* SiO2 on Si(001) (model 3), Si dangling bond (backed by three Si, a centre of the Pb family) near the interface, 0.9 Å into the Si from interface 1, Fermi level at the VBM of Si, against H2 molecules: HISS (remark: one site in one model; not checked against measurements) formation energy relative to the H-passivated site (q = +1) 1.16 eV, formation energy relative to the H-passivated site (q = 0) 1.24 eV, formation energy relative to the H-passivated site (q = -1) 2.43 eV
* SiO2/Si0.75Ge0.25(001) system with the in-plane lattice parameter fixed to that of Si, Si atom (bonded to 2 Si at 2.32 to 2.34 Å and 1 Ge at 2.35 Å; 0.0 Å from the defect's centre; 1.0 Å into the Si0.75Ge0.25 from the interface) at a Si dangling bond (backed by two Si and one Ge, a model of the Pb1 centre) (charge 0; spin moment 1 μB; 1.0 Å into the Si0.75Ge0.25 from the interface) in a stack: HSE06 (remark: one small model of the interface; the alloy is an ordered stand-in) Si IAO charge (ground state) -0.09 e
* H2S on unpassivated, bare Cu(100), undissociated, 0.99 molecules/nm²: vdW-DF2 (remark: the same calculation in r2SCAN+rVV10 missed its lab check) electronic adsorption energy ΔE_ads, exothermic negative -0.33 eV
* hexagonal lanthanum sesquioxide [P-3m1, no. 164], Mn-for-La substitution, lowest-energy structure taken separately for each charge: HSE06 (remark: the supercell may bias an open shell's anisotropy; not checked against measurements) algebraically smallest eigenvalue of Pij, the elastic dipole tensor, in the +2 charge state with EF at the valence-band edge (positive if the crystal expands) -3.5 eV, middle eigenvalue of the elastic dipole tensor, charge state +2, EF at the valence band maximum (positive for lattice expansion) -3.3 eV, elastic dipole tensor, max. principal value (q = +2, EF at VBM, > 0 for expansion) 8.2 eV
* one Ru-for-Si substitution 1.9 Å deep in TaSi2(10-12) with Si termination: rev-vdW-DF2 height of the ruthenium atom over the uppermost atoms of the pristine surface -1.84 angstrom, Δr(Ru) relative to the lattice site 0.08 angstrom, distance from the ruthenium atom to its nearest silicon neighbor 2.53 angstrom, distance from the ruthenium atom to its nearest tantalum neighbor 2.57 angstrom, Bader charge on Ru -0.81 e, maximum relaxation distance of any host atom 0.15 angstrom
* bare TiN(100), reaction [C4H10O3P]* + Ru(chd)(CO)3 → [C4H10O3P]Ru(chd)(CO)2* + CO (Ru(chd)(CO)3 = tricarbonyl(1,3-cyclohexadiene)ruthenium) at a full inhibitor layer of butylphosphonic acid (bound by BuPO3H2 → PC4H10O3* + ½ H2; 5.6 per nm²), 1.78 nm² cell: optB88-vdW//r²SCAN+rVV10 (remark: not checked against measurements; from a constrained structure, not a true saddle) apparent activation energy relative to the separated reactants 7.71 eV
* wurtzite Al0.75Sc0.25N containing 12.5 at.% indium relative to total cations, unstressed single-domain crystal, disorder represented by a single Al30Sc12In6N48 quasirandom cell: r²SCAN (remark: not checked against measurements) elastic stiffness constant C11 305 GPa, elastic stiffness constant C12 139 GPa, elastic stiffness constant C13 122 GPa, elastic stiffness constant C33 247 GPa, elastic stiffness constant C44 93 GPa
* CoHCl + H⁺ + 2e⁻ channel in the electron ionization of gas-phase CoH2Cl: CCSD(T)//ωB97X-D3(BJ) (remark: not checked against measurements; some of this molecule's thresholds have a large triples correction; a ground state's spin is unsure; a species has a lower, rearranged form) thermochemical onset at 0 K 14.63 eV
* reaction Pt(MeCp)(CH3)2* → Pt(CH3)2* + (MeCp)* on PtSi(011): non-spin-polarized r²SCAN+rVV10//rev-vdW-DF2 in VASP (remark: the same calculation in rev-vdW-DF2 missed its lab check; these minima needn't be the lowest) forward activation energy from the local minimum immediately preceding the transition state 0.029 eV, reverse activation barrier from the local minimum immediately after the transition state 1.160 eV
* the aqueous equilibrium [Ni(H2O)6]²⁺ + C2H3O2⁻ ⇌ [Ni(C2H3O2)(H2O)5]⁺ + H2O, ligand, in any protonation state: acetate: r²SCAN-D4/SMD//B3LYP-D4 with no outer waters (remark: the same calculation in ωB97M-V/SMD missed its lab check; the method's mean absolute error on like measurements is 8.8 log units) decadic logarithm of the complexation constant at 25 °C 9.1
* gas-phase electron-impact dissociative ionization e + SnClI3 → SnClI2⁺ + I + 2e: ωB97M-V//ωB97X-D3(BJ) (remark: not checked against measurements) thermochemical onset at 0 K 10.23 eV
* bare Ru(0001) surface, dicarbonyl(cyclopentadienyl)(ethyl)ruthenium adsorbed on a full inhibitor layer of acetylacetone (enol) (bound by Hacac → C5H7O2* + ½ H2; 2.5 per nm²), slab cell with a surface area of 1.57 nm²: r²SCAN+rVV10 (remark: not checked against measurements) molecular adsorption energy (negative if bound) -0.81 eV